Simulation summary

Compound & Symmetry & Functional & Volume per atom [Å3/atom] \\
\hline
monoclinic Cl$_{6}$CoCsMn & C2 & r²SCAN+U+rVV10 & 29.4 \\